Calculated properties

| Crystal | Symmetry | System | Method | Result |
|---|---|---|---|---|
| GdIrIn | P31m | Pt substituting for Ir (next to 6 Gd and 3 In), 1 in 9 | PBEsol | unit-cell edge length a 7.445 Å; c-axis length 3.946 Å; average distance from the impurity site to the 9 nearest atoms 2.963 Å; ΔV_atom/V_atom 0.366 % |
| Ga4Al2P5As | P3m1 | neutral Ga vacancy (site 2 of 4), 36-atom cell | optPBE-vdW | largest local magnetic moment (spin contribution) 0.253 μ_B |
| LuOBr | - | Te substituting for Br in a sheet, 25% Te | HSE06 | calculated occupied-unoccupied gap 0.000 eV |
| RbTlBr3 | R-3 | Cs substituting for Rb, 1 in 6 | AM05 | calculated maximum gap around the Fermi energy 1.754 eV; calculated occupied-unoccupied gap 0.870 eV |